Computed values

| crystal | symmetry | system | method | remark | result | measured |
|---|---|---|---|---|---|---|
| YZr2Ni | P4mm | - | r2SCAN meta-GGA | - | density of states within about 0.2 eV of the Fermi level 0.815 states/eV per atom; mean Fermi velocity 3.213 10⁵ m/s; Drude plasma energy (mean over directions) 3.503 eV; Drude plasma energy (in the basal plane) 3.791 eV; Drude plasma energy (along c) 2.842 eV; resistivity times mean free path, ρλ (mean over directions) 15.91 10⁻¹⁶ Ω m² | - |
| Ta2Mo2S7Se | P3m1 | - | r2SCAN meta-GGA | - | density of states within about 0.4 eV of the Fermi level 0.327 states/eV per atom | - |
| MnSi | Pm-3m | - | r2SCAN meta-GGA | - | density of states within about 0.2 eV of the Fermi level 0.905 states/eV per atom; mean Fermi velocity 4.209 10⁵ m/s; shear modulus (Hill average) 129.2 GPa; Young's modulus (Hill average) 332.0 GPa; elastic constant C11 392.8 GPa; elastic constant C12 189.7 GPa | - |
| NaMg2AlTe4 | I-42m | P = 1.5 GPa | DD-RSH-CAM | - | theoretical band gap 3.5 eV | - |
| ZrNiCuSi2 | I-4m2 | +2.4% [100] uniaxial strain, lateral dimensions fixed | DFT (PBEsol) | - | lowest optical phonon at the zone centre (negative if imaginary) 152.1 cm⁻¹ | - |
| Ba10LaEu | I4/mmm | - | DFT (PBEsol) | - | volume 54 Å³ per atom | - |
| In4BP5 | I-4m2 | - | DFT (PBEsol) | - | bulk modulus 76 GPa | - |
| SnHf3CGe3 | P3m1 | - | HISS+SOC | - | density of states within about 0.2 eV of the Fermi level 0.067 states/eV per atom | - |
| AuSn | P6/mmm | using the CuSn cell parameters | vdW-DF2 | without LO-TO splitting | highest zone-center phonon 215 cm⁻¹ | - |
| IrPt5 | P4/mmm | - | MACE-MPA-0 (machine-learned potential) | - | volume 15 Å³ per atom | - |
| Hg4ZnS5 | I-4m2 | +1% axial strain in the [100] direction | Stillinger-Weber (force field) | - | volume 24 Å³ per atom | - |
| CdI2-type stannic selenide | - | P = 4 GPa | r²SCAN+D3(BJ) | - | theoretical smallest direct gap 1.376 eV | SnSe2 (CdI2 type (C6), P-3m1) at ambient pressure: smallest direct gap = 1.62 eV (direct transition, optical absorption) |